First-principles data

r2SCAN+rVV10 predicts that tetragonal (P42/nmc) Hf0.25Zr0.75O2 with uncompensated vacancies on 3.12% of the O sites (stress-free, one quasi-random Zr24Hf8O62 cell) has a ⟨Z*⟩ of Hf of 5.45 e, a ⟨Z*⟩ of Zr of 5.26 e and a ⟨Z*⟩ of O of -2.74 e.

r2SCAN+rVV10 predicts that HfO2 in space group Pca2₁ (No. 29) ((111) epitaxial film, in-plane biaxial strain +1%) has a ⟨Z*⟩ of Hf of 5.20 e and a ⟨Z*⟩ of O of -2.60 e.

r2SCAN+rVV10 gives m-phase HfO2 (P21/c), uncompensated V_O site fraction 1.56% (lattice-matched to the (111) plane of the polar phase at +2% biaxial strain, in its own lowest-energy orientation, Hf32O63 supercell) a ⟨Z*⟩ of Hf of 5.12 e and a ⟨Z*⟩ of O of -2.60 e.

r2SCAN+rVV10 predicts that tetragonal-phase HfO2 (P42/nmc) with substitutional nitrogen on 9.38% of the anion sublattice and 4.69% of oxygen sites left empty as compensating vacancies (no applied stress or strain, modeled with a Hf32O55N6 cell) (remark: the cell is held, and may deform if free) has a ⟨Z*⟩ of Hf of 5.20 e, a ⟨Z*⟩ of N of -3.23 e and a ⟨Z*⟩ of O of -2.67 e.

r2SCAN+rVV10 gives wurtzite Al0.67Sc0.33N co-doped with Zn (2.08% of cation sites) and Hf (2.08% of cation sites) (fully relaxed, single Al30Sc16HfZnN48 SQS) an average Born effective charge of Hf perpendicular to the c axis of 3.65 e, a mean Born effective charge of hafnium parallel to the c axis of 4.48 e, an average Born effective charge of N perpendicular to the c axis of -2.77 e and a mean Born effective charge of nitrogen parallel to the c axis of -2.95 e.

r2SCAN+rVV10 gives ferroelectric Pca21-phase HfO2 with uncompensated V_O (3.12% of O sites) ((111) film, biaxial misfit strain 0%, Hf32O62 computational cell) a ⟨Z*⟩ of Hf of 5.13 e and a ⟨Z*⟩ of O of -2.65 e.

r2SCAN+rVV10 gives the polar Pca2₁ phase of HfO2 doped with N on 6.25% of anion sites and compensated by vacancies on 3.12% of O sites (no applied stress or strain, modeled with a Hf32O58N4 cell) a ⟨Z*⟩ of Hf of 5.16 e, a ⟨Z*⟩ of O of -2.63 e and a ⟨Z*⟩ of N of -3.16 e.